Computed values

single H trapped at an O vacancy in amorphous Sn–Zn–O with an Sn:Zn cation ratio of 1:1 by HSE (remark: a learned potential made the glass; not checked against measurements; the RPA puts such levels lower in energy; some of its traps are shallow in r2SCAN, and may ionise in a larger cell) -> standard deviation over sites of the transition level (+1/-1) 0.36 eV, standard deviation over sites of the transition level (+1/-1, after any downhill hop at each charge) 0.23 eV
N on O's site in amorphous Ga-Zn oxide (Ga:Zn = 5:1) by HSE06 (relaxed in HSE06) (remark: a learned potential made the glass; not checked against measurements, and a related check on crystals missed) -> standard deviation over sites of the transition level (+1/-1) 0.27 eV, standard deviation over sites of the transition level (+1/0) 0.47 eV, standard deviation over sites of the transition level (0/-1) 0.23 eV, standard deviation over sites of the transition level above valence band (+1/-1) 0.30 eV, standard deviation over sites of the transition level above valence band (+1/0) 0.47 eV, standard deviation over sites of the transition level above valence band (0/-1) 0.28 eV
N-for-O substitution in amorphous Ga-Zn oxide with 1 Ga to every 2 Zn by HSE06 (relaxed in HSE06) (remark: a learned potential made the glass; not checked against measurements, and a related check on crystals missed) -> standard deviation over sites of the transition level (+1/-1) 0.26 eV, standard deviation over sites of the transition level (+1/0) 0.42 eV, standard deviation over sites of the transition level (0/-1) 0.32 eV, standard deviation over sites of the transition level above valence band (+1/-1) 0.29 eV, standard deviation over sites of the transition level above valence band (+1/0) 0.43 eV, standard deviation over sites of the transition level above valence band (0/-1) 0.35 eV
V_O in amorphous In-Si-O (In:Si = 14:1 at. ratio) by HSE (remark: a learned potential made the glass; not checked against measurements; the RPA puts such levels lower in energy; leaves out sites that trap nothing; some of its traps are shallow in r2SCAN, and may ionise in a larger cell) -> standard deviation over sites of the transition level (+2/0) 0.47 eV, standard deviation over sites of the transition level (+2/0, after any downhill hop at each charge) 0.33 eV, standard deviation over sites of the transition level (+2/0, with both charges kept at one site) 0.31 eV
interstitial O in a non-crystalline In-Ga-Zn mixed oxide (In:Ga:Zn = 3:1:1 by moles of metal) by r²SCAN (remark: a learned potential made the glass; not checked against measurements, and a related check on crystals missed) -> standard deviation over sites of the transition level (0/-2) 0.19 eV, standard deviation over sites of the transition level above valence band (0/-2) 0.17 eV
single H trapped at an O vacancy in amorphous In–W–O with an In:W cation ratio of 14:1 by HISS (remark: a learned potential made the glass; not checked against measurements; single trapped electrons weren't searched, and may be lower in hybrids; some of its traps are shallow in r2SCAN, and may ionise in a larger cell; leaves out sites that trap nothing; at some sites another trap is over 1 eV lower) -> standard deviation over sites of the transition level (+1/-1) 0.32 eV, standard deviation over sites of the transition level (+1/-1, after any downhill hop at each charge) 0.28 eV
interstitial O in amorphous In-Ga oxide (In:Ga = 1:1) by DD-PBE0 (remark: a learned potential made the glass; not checked against measurements, and a related check on crystals missed) -> standard deviation over sites of the transition level (0/-2) 0.21 eV, standard deviation over sites of the transition level above valence band (0/-2) 0.21 eV
interstitial H in amorphous In-Ta oxide (In:Ta = 5:1) by r²SCAN (remark: a learned potential made the glass; not checked against measurements; the RPA puts such levels lower in energy; single trapped electrons weren't searched, and may be lower in hybrids; some of its traps are shallow in r2SCAN, and may ionise in a larger cell) -> standard deviation over sites of the transition level (+1/-1) 0.25 eV, standard deviation over sites of the transition level (+1/-1, after any downhill hop at each charge) 0.24 eV
interstitial H in a non-crystalline In-Sn-Zn mixed oxide (In:Sn:Zn = 4:1:1 by moles of metal) by HSE (remark: a learned potential made the glass; not checked against measurements; the RPA puts such levels lower in energy) -> standard deviation over sites of the transition level (+1/-1, counting only the hydride at -1) 0.20 eV
interstitial O in amorphous InGaZnO4 of low density (5.53 g/cm³) by HSE06 (relaxed in HSE06) (remark: a learned potential made the glass; not checked against measurements, and a related check on crystals missed) -> standard deviation over sites of the transition level (0/-1) 0.34 eV, standard deviation over sites of the transition level (-1/-2) 0.21 eV, standard deviation over sites of the transition level above valence band (0/-2) 0.28 eV, standard deviation over sites of the transition level above valence band (0/-1) 0.38 eV, standard deviation over sites of the transition level above valence band (-1/-2) 0.25 eV
an O vacancy holding one H in amorphous In-Sc oxide (In:Sc = 5:1) by r²SCAN (remark: a learned potential made the glass; not checked against measurements; the RPA puts such levels lower in energy; some of its traps are shallow in r2SCAN, and may ionise in a larger cell; leaves out sites that trap nothing; at some sites another trap is over 1 eV lower) -> standard deviation over sites of the transition level (+1/-1) 0.38 eV, standard deviation over sites of the transition level (+1/-1, after any downhill hop at each charge) 0.11 eV
single F-for-O substitution in amorphous-phase Ga2O3 by HSE (remark: a learned potential made the glass; not checked against measurements) -> standard deviation over sites of the transition level (+1/-1) 0.18 eV
interstitial H in a non-crystalline Ga-Sn-Zn mixed oxide (Ga:Sn:Zn = 1:2:4 by moles of metal) by HISS (remark: a learned potential made the glass; not checked against measurements) -> standard deviation over sites of the transition level (+1/-1) 0.26 eV, standard deviation over sites of the transition level (+1/-1, after any downhill hop at each charge) 0.26 eV, standard deviation over sites of the transition level (+1/-1, counting only the hydride at -1) 0.18 eV
O-vacancy defect in a-In-Sn-Zn-O of metal composition In:Sn:Zn = 1:1:1 (atomic) by HISS (remark: a learned potential made the glass; not checked against measurements; leaves out sites that trap nothing; some of its traps are shallow in r2SCAN, and may ionise in a larger cell) -> standard deviation over sites of the transition level (+2/0) 0.47 eV, standard deviation over sites of the transition level (+2/0, after any downhill hop at each charge) 0.40 eV, standard deviation over sites of the transition level (+2/0, with both charges kept at one site) 0.35 eV